Calculated properties

- hydroxylated MgO(111), with 13.1 bridging OH per nm², recoil ejection of OH from the surface, kick along the outward normal to the group OH as a whole, which has 3 O-Mg bonds to the surface and whose O lies 0.96 Å below the highest atom, 0.91 nm² cell at 0 K, one trajectory after a recoil of 6.9 eV: r2SCAN molecular dynamics (remark: the fragment may still share charge with the slab where its flight was stopped) Ek of OH normal to the surface (t = 6.21 fs) 6.04 eV, Ek of OH normal to the surface (t = 13.02 fs) 4.81 eV, Ek of OH normal to the surface (t = 19.26 fs) 4.10 eV, Ek of OH normal to the surface (t = 27.44 fs) 3.43 eV, Ek of OH normal to the surface (t = 36.31 fs) 2.82 eV, Ek of OH normal to the surface (t = 45.31 fs) 2.42 eV